Computed values

* Sr2Pt3Al5 in #72: r²SCAN volumetric mass density 7.51 g/cc, energy above the lowest-energy combination of other phases 59 meV/atom, cohesive energy Ec 4.76 eV per atom, DOS at EF 0.38 per eV per atom
* strontium orthoborate (Sr3(BO3)2) in #167: r2SCAN+rVV10 volumetric mass density 4.33 g/cc, energy above the lowest-energy combination of other phases -86 meV/atom, cohesive energy Ec 6.35 eV per atom
* AgPd2Se3 in #164: HSE calculated Eg 0.16 eV
* Sc4Bi3Te in #65, interstitial C atom: r2SCAN+rVV10 (remark: sensitive to the k-mesh) interstitial carbon binding energy -2.09 eV
* neodymium metaborate (NdB3O6) in #15: r²SCAN volumetric mass density 4.46 g/cc, energy above the lowest-energy combination of other phases 11 meV/atom
* AcNiSn in #62: r²SCAN formation energy from the elements -0.53 eV per atom
* AgMgVO4 in Pnma, (101) surface: the study of adsorption in HSE06 (starting from r2SCAN's structures) energy of adsorption of OH from the Heyd–Scuseria–Ernzerhof (HSE06) functional 1.37 eV
* CuInSnSe4 in #82, interstitial Al atom: the study of a defect in HSE06 (with r2SCAN's lattice and size correction) HSE06 depth of the defect's deepest level from the nearer band edge 0.62 eV